Computed values

Within r2SCAN, CsCaCuF6 [Imma] is found to have a calculated smallest valence-to-conduction band separation at the same k-point of 1.62 eV.
Within r²SCAN+rVV10, La₅Ge₂Sb₂ [Cmce, orthorhombic] is found to have a magnetic polarization J of 0.030 T and a spin polarization at the Fermi level of 29 %.
Within r2SCAN, FeNi₄Pt₃ [Immm, orthorhombic] is found to have a resistivity–mean free path product along the worst axis of 13.0 ×10⁻¹⁶ Ω m² and a transport spin polarization Pt of 46 %.
Within r2SCAN, YNi₂Zn₄ [P4₂/mnm, tetragonal] is found to have a Bader partial charge averaged over Y sites of 1.69 e, a Bader partial charge averaged over Ni sites of -0.73 e and a Bader partial charge averaged over Zn sites of -0.06 e.
Within r²SCAN+U, RbKNpO₄ [I4mm, tetragonal] is found to have a nearest-neighbour bond length d(Np–O) of 1.90 Å, a nearest-neighbour bond length d(Rb–O) of 2.79 Å and a nearest-neighbour bond length d(K–O) of 2.88 Å.
Ca₃Ni₄As₄ [Immm, orthorhombic] was studied in r2SCAN, where its calculated E_gap equals 0.00 eV.
Within r²SCAN+rVV10, Cs3Sc2PuTe6 [C2/m] is found to have a hole mass along the b-axis of 0.70 m_e, a hole effective mass at 3° from the a axis of 1.2 m_e and a mh at 3° to the (001) plane normal of 9.6 m_e.
Cu₂MnGaTe₄ [I4̄2m, tetragonal] was studied in r²SCAN+rVV10, where its shear modulus equals 14.7 GPa, its elastic modulus equals 40.5 GPa, its lateral contraction ratio ν equals 0.38, its crystallographic density Dx equals 5.84 g/cm3, its B equals 54.3 GPa and its Ranganathan–Ostoja-Starzewski anisotropy index equals 0.86.
Within r2SCAN, Pb5V3O12F [P63/m] is found to have an electron density-of-states effective mass of 4.1 m_e, a 300 K effective density of conduction-band states NC of 2.1e+20 per cm³, an energy separation to the next conduction band of 0.10 eV, an effective mass (holes) of 5.0 m_e, a hole DOS mass mdh of 9.4 m_e and an effective density of states in the valence band at room temperature of 7.2e+20 per cm³.
YRuPO [P4/nmm] was studied in r2SCAN, where its mean atomic volume equals 15.6 A^3/atom.
Within r²SCAN+rVV10 shifted to the HSE06 gap, RbBiCu₂Cl₆ [R3̄, rhombohedral] is found to have a RI (long-wavelength limit) of 1.86, an optical permittivity ε_opt of 3.46, a n(589 nm) of 1.93, an optical anisotropy Δn in the long-wavelength limit of 0.143, an optical anisotropy Δn (589 nm) of 0.179 and an Abbe number of 15.
Within r2SCAN, ZrNi [Pnma, orthorhombic] is found to have a Ni quadrupolar coupling magnitude of 16.1 MHz and a max. NQR freq. (Ni) of 8.91 MHz.
Zr₆CoSn₂ [P6̄2m, hexagonal] was studied in r2SCAN, where its zz component of the Co electric-field-gradient tensor in its principal axis system equals 9.05 ×10²¹ V/m², its Co quadrupolar asymmetry parameter ηQ equals 0.00, its Co quadrupolar coupling magnitude equals 91.9 MHz, its max. NQR freq. (Co) equals 19.7 MHz, its zz component of the Sn electric-field-gradient tensor in its principal axis system equals 16.2 ×10²¹ V/m² and its Sn quadrupolar asymmetry parameter ηQ equals 0.00.
C₁₇H₁₄BrFO₂S [P1̄, triclinic] was studied in r²SCAN+rVV10, where its electron effective mass m* equals 4.10 m_e.
Within r2SCAN, Mg₂Co₂Si [P4/mbm, tetragonal] is found to have a magnetization M of 0.00 μB/atom.
Lu2Cu2O5 [Pna21] was studied in r2SCAN, where its elastic stiffness constant C11 equals 240 GPa, its elastic stiffness constant C12 equals 79.2 GPa, its elastic stiffness constant C13 equals 116 GPa, its elastic stiffness constant C22 equals 212 GPa, its elastic stiffness constant C23 equals 89.6 GPa and its elastic stiffness constant C33 equals 246 GPa.
Within r²SCAN+U, BiMgMn₂O₆ [R3, rhombohedral] is found to have a nearest-neighbour bond length d(Mn–O) of 1.92 Å, a nearest-neighbour bond length d(Mg–O) of 2.15 Å and a nearest-neighbour bond length d(Bi–O) of 2.31 Å.
HfMo3 [Immm] was studied in r2SCAN (remark: metallic, and in good metals electrons carry most of the heat), where its B/G equals 2.55, its speed of sound (longitudinal) equals 5.32 km/s, its vt equals 2.70 km/s, its average acoustic velocity equals 3.02 km/s, its Debye temperature equals 352 K and its minimum lattice thermal conductivity equals 0.91 W m⁻¹ K⁻¹.
Within r²SCAN+rVV10, CsRb₂TlBi₂ [Ibam, orthorhombic] is found to have a ⟨V_Bader⟩(Cs) of 44.7 Å3, a ⟨V_Bader⟩(Rb) of 34.8 Å3, a ⟨V_Bader⟩(Tl) of 31.4 Å3 and a ⟨V_Bader⟩(Bi) of 64.1 Å3.
Within r2SCAN, BaCa₂MgRh [P4/mmm, tetragonal] is found to have an imaginary part of the dielectric constant due to interband transitions at 3 eV of 6.1 and an imaginary part of the dielectric constant due to interband transitions at 5 eV of 3.4.
Sc₂Mn₃Ru [C2/m, monoclinic] was studied in r2SCAN, where its zz component of the Sc electric-field-gradient tensor in its principal axis system equals -0.80 ×10²¹ V/m², its Sc quadrupolar asymmetry parameter ηQ equals 0.03, its Sc quadrupolar coupling magnitude equals 4.26 MHz, its max. NQR freq. (Sc) equals 0.912 MHz, its zz component of the Ru electric-field-gradient tensor in its principal axis system equals -5.86 ×10²¹ V/m² and its Ru quadrupolar asymmetry parameter ηQ equals 0.79.
Within r2SCAN, Li₂PdP₂O₇ [Imma, orthorhombic] is found to have a Pd 4d orbital occupancy per atom of 8.6, a DOS-weighted average of E − E_VBM over occupied Pd 4d states of -2.28 eV, a P 3p orbital occupancy per atom of 1.1, a DOS-weighted average of E − E_VBM over occupied P 3p states of -7.13 eV, an O 2p orbital occupancy per atom of 5.0 and a DOS-weighted average of E − E_VBM over occupied O 2p states of -4.77 eV.
IrSbSe [P2₁/c, monoclinic] was studied in r2SCAN, where its r²SCAN energy gap without spin-orbit interaction equals 0.45 eV.
BaAlBO₄ [Cm, monoclinic] was studied in r2SCAN, where its energy above the ground-state hull equals 26 meV atom⁻¹, its cohesive energy per atom equals 6.40 eV/atom and its crystallographic density Dx equals 4.19 g/cm3.